DFT results

| Compound | System | Theory | Remark | Result |
|---|---|---|---|---|
| amorphous SiO2 with an areal OH density of 4.1 groups/nm² | reaction (O)2HfCl2* + H2O → (O)2HfCl(OH)* + HCl (co-reactant's ligand exchange; following O-H* + HfCl4 → O-HfCl3* + HCl and then O-H* + O-HfCl3* → (O)2HfCl2* + HCl; the grafted Hf is bonded to two O and one OH of the surface), surface cell area 1.45 nm² | rev-vdW-DF2//r2SCAN+rVV10 | r2SCAN+rVV10 missed its lab check on barriers; no saddle was found; one patch of a glass that a learned potential made | activation barrier (from the adsorbed state) 1.35 eV |
| adlayer of AlF on the Al termination of Al3Ti(110) | 1.4 nm² surface supercell | optB88-vdW//rev-vdW-DF2 | not checked against measurements; lies above a mixture of thinner and denser layers in rev-vdW-DF2 | mean adsorption energy per adsorbate (negative if bound) (4.3 per nm²) -1.84 eV |